First-principles data

Ti3TaMoAl (#139) by PBEsol+DMFT → largest long-lived d-shell local moment in the paramagnetic state 0.152 μB, largest instantaneous d-shell magnetic moment 1.776 μB, quasiparticle mass enhancement 1/Z 1.120
Y2NiGa (P4/mmm) by PBEsol+DMFT → largest long-lived d-shell local moment in the paramagnetic state 0.103 μB, largest instantaneous d-shell magnetic moment 1.024 μB, quasiparticle mass enhancement 1/Z 1.134
YNiO3 (#167) by PBEsol+DMFT → largest long-lived d-shell local moment in the paramagnetic state 0.579 μB, largest instantaneous d-shell magnetic moment 1.348 μB, quasiparticle mass enhancement 1/Z 2.623
RhNi2Co3 (#123) by PBEsol+DMFT → largest long-lived d-shell local moment in the paramagnetic state 1.315 μB, largest instantaneous d-shell magnetic moment 1.765 μB, quasiparticle mass enhancement 1/Z 2.740
CoIrGe2 (#26) by PBEsol+DMFT → largest long-lived d-shell local moment in the paramagnetic state 0.144 μB, largest instantaneous d-shell magnetic moment 1.356 μB, quasiparticle mass enhancement 1/Z 1.204
Ta3Mo (#129) by PBEsol+DMFT → largest long-lived d-shell local moment in the paramagnetic state 0.109 μB, largest instantaneous d-shell magnetic moment 1.716 μB, quasiparticle mass enhancement 1/Z 1.029
MoAu (#67) by PBEsol+DMFT → largest long-lived d-shell local moment in the paramagnetic state 0.068 μB, largest instantaneous d-shell magnetic moment 1.763 μB, quasiparticle mass enhancement 1/Z 1.097
Ti2SiN (#194) by PBEsol+DMFT → largest long-lived d-shell local moment in the paramagnetic state 0.078 μB, largest instantaneous d-shell magnetic moment 1.560 μB, quasiparticle mass enhancement 1/Z 1.147
Cu3Au-type Pt3Ni, strained +4.5% in shear between [110] and [001] by PBEsol+DMFT → largest long-lived d-shell local moment in the paramagnetic state 0.483 μB, largest instantaneous d-shell magnetic moment 1.077 μB, quasiparticle mass enhancement 1/Z 1.728
Ti3W2Si2C7 (#160) by PBEsol+DMFT → largest long-lived d-shell local moment in the paramagnetic state 0.000 μB, largest instantaneous d-shell magnetic moment 1.477 μB, quasiparticle mass enhancement 1/Z 1.014
LaRhGe (#187), at the lattice parameters of LaNiGe by PBEsol+DMFT → largest long-lived d-shell local moment in the paramagnetic state 0.064 μB, largest instantaneous d-shell magnetic moment 1.174 μB, quasiparticle mass enhancement 1/Z 1.047
V2CO (I41/amd), on the lattice of Ti2CO by PBEsol+DMFT → largest long-lived d-shell local moment in the paramagnetic state 0.617 μB, largest instantaneous d-shell magnetic moment 1.878 μB, quasiparticle mass enhancement 1/Z 1.866